Calculated properties

Q: What does r2SCAN+rVV10 give for the (100) surface of chalcopyrite ZnSnP2 in I-42d?
A: The surface energy is 0.97 J/m².

Task: estimate the HSE06 result for (H3O)I in R3m.
Answer: calculated band gap 4.90 eV

Q: What does HSE06 give for KZnSb in P63/mmc?
A: The calculated band gap is 1.33 eV.

Q: What does HSE06 give for In2Cr3O8 in C2?
A: The calculated band gap is 1.77 eV.

Q: What does r2SCAN give for the (311) surface plane of Ni7O8 in Fm-3m (remark: may be polar)?
A: The surface energy is 1.75 J/m².

Task: estimate the r2SCAN result for Fe2CoAl2B2 in Cmmm.
Answer: shear modulus 136 GPa and Young's modulus 331 GPa

Q: What does r2SCAN give for La4Ir6O19 in I23?
A: The net moment is 0.07 μB per atom.

Q: What does HSE06 give for chalcopyrite ZnGeSb2?
A: The calculated least direct gap is 0.51 eV.

Task: estimate the r2SCAN result for the (211) surface plane of Ta4NiGa in P4/nbm (no spin).
Answer: work function 4.39 eV

Task: estimate the r2SCAN+rVV10 result for Ca6ZrSe8 in Fm-3m.
Answer: volume 26.8 Å³ per atom

Task: estimate the r2SCAN+rVV10 result for Cd2SnSiP4 in I-4.
Answer: net moment 0.00 μB per atom

Q: What does r2SCAN give for scheelite-type rubidium metaperiodate?
A: The shear modulus is 11 GPa and the Young's modulus is 28 GPa.

Q: What does r2SCAN give for Ba2CuS3 in Immm?
A: The energy of formation is -1.66 eV per atom.

Task: estimate the derived from ABINIT (r2SCAN) and from the RPA on formation and cohesion (on r2SCAN's orbitals) result for MgS in F-43m.
Answer: excess of the RPA's formation energy over the functional's -0.07 eV per atom

Task: estimate the r2SCAN result for La3Ni4Si4 in Immm.
Answer: energy of formation -0.76 eV per atom

Q: What does r2SCAN+U give for Ba3VO6 in Cmc21?
A: The bulk modulus is 51 GPa.